Computed values

* Zr3GeSi2N8 (space group Pm): PET-OMAD-S (machine-learned potential) (remark: without LO-TO splitting) highest zone-center phonon 927 cm-1
* TiAl3C3 (space group P6_3/mmc), biaxial ε_∥ = -2%, (0001) plane: MACE-MPA-0 (machine-learned potential) energy relative to the unstrained cell 14.15 meV/atom, mean in-plane stress, positive in tension -10.65 GPa